DFT results

compound, space group, case, functional, result
MnCrV3(001) surface, "Cmcm, No. 63", 4.0 Å film, r2SCAN meta-GGA, average nearest-neighbor distance 2.265 Å; film thickness (nucleus to nucleus) 1.873 Å; minimum nearest-neighbour distance 2.223 Å
K4H3F(100) surface, "I4/mmm, No. 139", 5.5 Å film, SevenNet-0+D3(BJ) (machine-learned potential), surface energy per unit area 0.24 J/m2